First-principles data

At the r²SCAN level, Fe2SiGe7As3P5 [P1, #1] shows a strong-absorption onset (α = 10 μm⁻¹) of 1.790 eV, a R(589 nm) of 47.48 %, a refractive index at a wavelength of 589 nm of 5.243, an extinction coefficient k at 589 nm of 0.976, a refractive index at a wavelength of 193 nm of 1.436 and an extinction coefficient k at 193 nm of 3.012.
According to HSE, an Al_{Ge} center in Co5Ge3 [P63/mcm, #193] (1/12 substitution) (remark: doubtful: it includes the strain energy of another functional's geometry) has a substitutional energy of -1.85 eV.